DFT results

| crystal | case | method | remark | E_rel w.r.t. AcBbA BcCaB stacking [meV per unit cell] | interlayer distance between facing atomic planes [Å] |
|---|---|---|---|---|---|
| bilayer of α-In2Se3-type In2Te3 (fourfold side down) on α-In2Se3-type In2Te3 (fourfold side up) midway between AcBbA BcCaB and AcBbA CaAbC stacking | sites lettered from the bottom, anions in capitals | DFT (LDA) | not checked against measurements; a layer's own planes slip at some shifts, so it may keep its form only by symmetry | 29.08 | 3.261 |
| a bilayer of α-In2Se3-type Al2Se3 (fourfold side down) on α-In2Se3-type Al2Se3 (fourfold side up) midway between AcBbA BcCaB and AcBbA CaAbC stacking | sites lettered from the bottom, anions in capitals | DFT (LDA) | not checked against measurements | 12.98 | 3.325 |